| Crystal | Space group | Case | Functional | Remark | Result |
|---|---|---|---|---|---|
| 4 ML WS2 with layer sequence (AbA)(BcB)(CaC)(AbA) | - | sites lettered from the bottom, anions in capitals | rev-vdW-DF2 with spin-orbit coupling | not checked against measurements | vacuum-aligned VBM at Γ (upper-side vacuum) -5.453 eV; fraction of the VBM probability density in layer 1 from the bottom 4 %; fraction of the VBM probability density in layer 2 from the bottom 28 %; fraction of the VBM probability density in layer 3 from the bottom 49 %; fraction of the VBM probability density in layer 4 from the bottom 19 %; E_CBM(0.53 Γ→K) − E_vac (top side) -4.479 eV |
| amorphous gallium zinc oxide with an atomic Ga:Zn ratio of 1:2 | - | Zn atom (bonded to 4 O; 3.61 Å from the defect) at interstitial H (charge -1; as a hydroxyl; nearest metals Zn at 2.5 Å, Zn at 2.7 Å, Zn at 2.8 Å, Ga at 2.9 Å and Ga at 3.0 Å) | DFT-r2SCAN | not checked against measurements; a learned potential made the glass; it may ionize in a larger cell; metals trap two of the electrons, and in HSE06 such forms are almost never as stable as charge +1; without the cell's charged background, about 0.2 eV higher per unit of positive charge; with the core hole its sign may differ | initial-state Zn 1s core-level binding energy shift relative to the Zn average in the defect-free film -0.56 eV; Zn 1s binding energy shift without final-state effects, relative to the same atom in the absence of the defect -0.05 eV |
| H–Ca pair (neutral atoms, isolated) | - | lowest electronic state found, spin-unrestricted | scalar-relativistic PBE0 | unlike r2SCAN's | difference between the numbers of majority- and minority-spin electrons at 0.125 Å 1 |
| cubic Cu | Fm-3m | freestanding 2.28-nm-thick (110)-oriented thin film, 18 atomic layers, 300 K, current along [001] | DFT-r2SCAN | not checked against measurements | ballistic electrical conductance per unit transverse length 28.5 G₀/nm; ballistic conductance per unit cross-sectional area 0.969 ×10¹⁵ S/m²; (G_bal/A)/(G_bal/A)_bulk 0.875; σ/σ_bulk (same constant τ) 0.797 |
| unsupported MgO(100) film (NaCl structure, Fm-3m, 8 cation layers) | - | 2×2 cell, with 2 HF taken up on each face per 35 Å² cell | r2SCAN+rVV10 | not checked against measurements | percentage change from bulk in the separation of cation layers 1 and 2 (labelled from the surface inwards, mean of upper and lower faces) 3.8 %; percentage change from bulk in the separation of cation layers 2 and 3 (labelled from the surface inwards, mean of upper and lower faces) -0.2 %; percentage change from bulk in the separation of cation layers 3 and 4 (labelled from the surface inwards, mean of upper and lower faces) 0.1 %; percentage change from bulk in the separation of cation layers 4 and 5 (labelled from the surface inwards, mean of upper and lower faces) 0.0 % |
| ion-pair production in the gas phase (e + Ru(CO)4(NH3) → NH3⁺ + Ru(CO)4⁻ + e) | - | - | B2GP-PLYP-D3(BJ)//ωB97X-D3(BJ) | not checked against measurements | thermochemical onset at 0 K 9.01 eV |
| splitting of Ta(CH3)3Cl2* into Ta(CH3)2Cl2* and CH3* on the TaSi2(10-12) surface with silicon as the outermost layer | - | - | harmonic transition-state theory on r2SCAN+rVV10//rev-vdW-DF2 | the same calculation in rev-vdW-DF2 missed its lab check on barriers | log10 k_fwd (s⁻¹) at 200 °C 10.0; log10 k_fwd (s⁻¹) at 300 °C 10.6; log10 k_fwd (s⁻¹) at 400 °C 11.0; log10 of the reactive sticking coefficient at 300 °C -0.7 |
| unsupported (101) slab of rutile SnO2 (space group P42/mnm) containing 6 cation layers | - | with 3 HF taken up on each face per 27 Å² cell | PBEsol on r2SCAN+rVV10 geometries | not checked against measurements; some molecules are loosely bound and turn easily; sensitive to the arrangement of H | magnitude of the vacuum-level offset between the two faces 0.00 eV |
| Al(CH3)ClF on the Al-terminated (100) surface of RuAl | - | - | optB88-vdW//rev-vdW-DF2 | the same calculation in rev-vdW-DF2 missed its lab check | chemisorption or physisorption energy (negative if bound) -2.38 eV; ΔEf (vs. Al(s), CH4(g), HCl(g), HF(g), H2(g)) -4.44 eV |
| gaseous [(LiCl)2]⁺ | - | doublet, cation of: lithium chloride dimer | ωB97X-D3(BJ) | - | zero-point vibrational energy 0.105 eV |
| Ge dangling bond (backed by two Si and one Ge) with added H near the interface of SiO2 on relaxed Si0.75Ge0.25(001) | - | 1.4 Å into the Si0.75Ge0.25 from interface 1 | DFT-r2SCAN | one site in one model; shallow levels aren't counted; a lower structure may be missing | defect charge q stable over the whole Si0.75Ge0.25 bandgap 0.00 e |
| loss of OH⁺ from gaseous GeCl(OH)2⁺ to leave neutral GeCl(OH) | - | - | ωB97M-V//ωB97X-D3(BJ) | not checked against measurements | reaction energy for dissociation at 0 K 7.00 eV |